Formula & Symmetry & Case & Theory & Remark & Total spin moment m_s of the cell [μB] & Largest on-site spin moment [μB] \\
\hline
KSe & P-62m & neutral K vacancy defect (Vac_K) (site 1 of 2), 36-atom supercell & r2SCAN & doubtful: the moment doesn't fit the electron count, so bands are partly filled on this k-mesh & 0.512 & 0.062 \\